Computed values

1. KIrSe2 (space group P-3m1): SevenNet-0 (machine-learned potential) elastic modulus C$_{44}$ 16.08 GPa, ν$_H$ 0.317, longitudinal sound velocity v$_l$ (polycrystalline) 3.515 km s⁻¹, transverse elastic wave velocity in the polycrystal 1.820 km s⁻¹, elastic Debye temperature θ$_D$ 209.5 K
2. tetragonal Al$_4$PdSc$_5$ (space group P4/mmm, no. 123): r2SCAN elastic modulus C$_{44}$ 75.33 GPa, ν$_H$ 0.302
3. trigonal GeS$_2$ (space group P3$_1$21, no. 152): WC elastic modulus C$_{44}$ 15.83 GPa
4. tetragonal InSbTe$_2$ (space group P4/mmm, no. 123): MACE-MPA-0 (machine-learned potential) elastic modulus C$_{44}$ 7.60 GPa, ν$_H$ 0.321, longitudinal sound velocity v$_l$ (polycrystalline) 2.896 km s⁻¹, transverse elastic wave velocity in the polycrystal 1.486 km s⁻¹, elastic Debye temperature θ$_D$ 156.1 K
5. tetragonal In$_2$Al$_3$CuSe$_8$ (space group P-4, no. 81): PET-OMat-S (machine-learned potential) elastic modulus C$_{44}$ 25.66 GPa, ν$_H$ 0.250, longitudinal sound velocity v$_l$ (polycrystalline) 3.612 km s⁻¹, transverse elastic wave velocity in the polycrystal 2.086 km s⁻¹, elastic Debye temperature θ$_D$ 231.6 K
6. rhombohedral ordered In$_{0.5}$Al$_{0.5}$P$_{0.25}$Sb$_{0.75}$ (space group R3m, no. 160): PET-OMAD-S (machine-learned potential) elastic modulus C$_{44}$ 19.56 GPa, ν$_H$ 0.305, empirical-model Hv 3.413 GPa, longitudinal sound velocity v$_l$ (polycrystalline) 4.091 km s⁻¹, transverse elastic wave velocity in the polycrystal 2.168 km s⁻¹, elastic Debye temperature θ$_D$ 233.9 K
7. hawleyite (CdS): LDA elastic modulus C$_{44}$ 27.19 GPa, ν$_H$ 0.380, longitudinal sound velocity v$_l$ (polycrystalline) 4.314 km s⁻¹, transverse elastic wave velocity in the polycrystal 1.898 km s⁻¹, elastic Debye temperature θ$_D$ 221.6 K [expt.: CdS (P63mc): longitudinal speed of sound 4.5 km/s (single crystal, 300 K, piezoelectrically active mode), Debye temperature 219 K; CdS (hexagonal, P63mc): Poisson's ratio 0.38 (polycrystal, 293 K); CdS (hexagonal, class 6mm, P63mc): transverse speed of sound 1800 m/s (piezoelectrically stiffened shear mode v4D)]
8. cubic Ni$_3$CrS$_4$ (space group P-43m, no. 215): PBEsol elastic modulus C$_{44}$ 1.45 GPa, maximum spin magnetic moment on a single atom 0.122 μB, ν$_H$ 0.422, longitudinal sound velocity v$_l$ (polycrystalline) 4.213 km s⁻¹, transverse elastic wave velocity in the polycrystal 1.545 km s⁻¹, elastic Debye temperature θ$_D$ 203.8 K
9. rhombohedral ordered Mg$_{0.25}$Cd$_{0.75}$Se$_{0.25}$Te$_{0.75}$ (space group R3m, no. 160): PET-MAD-S 1.6+D3(BJ) (machine-learned potential) elastic modulus C$_{44}$ 11.96 GPa, ν$_H$ 0.352, longitudinal sound velocity v$_l$ (polycrystalline) 3.377 km s⁻¹, transverse elastic wave velocity in the polycrystal 1.614 km s⁻¹, elastic Debye temperature θ$_D$ 169.6 K
10. trigonal BiMnKCl$_6$ (space group P312, no. 149): PBEsol elastic modulus C$_{44}$ 6.59 GPa, maximum spin magnetic moment on a single atom 4.407 μB, MCA energy (positive for easy-axis anisotropy) 0.017 meV atom⁻¹, MAE per unit volume (positive for easy-axis anisotropy) 0.092 MJ/m³, local orbital moment on the most magnetic species 0.004 μB, ν$_H$ 0.326
11. Ba6SbP5 (space group P31m): PET-OMat-S (machine-learned potential) elastic modulus C$_{44}$ 15.56 GPa, ν$_H$ 0.316, longitudinal sound velocity v$_l$ (polycrystalline) 3.436 km s⁻¹, transverse elastic wave velocity in the polycrystal 1.781 km s⁻¹, elastic Debye temperature θ$_D$ 180.3 K
12. rhombohedral CuLu$_5$Se$_6$S$_2$ (space group R3m, no. 160): PET-MAD-S 1.6 (machine-learned potential) elastic modulus C$_{44}$ 11.08 GPa, ν$_H$ 0.376, longitudinal sound velocity v$_l$ (polycrystalline) 3.484 km s⁻¹, transverse elastic wave velocity in the polycrystal 1.552 km s⁻¹, elastic Debye temperature θ$_D$ 176.8 K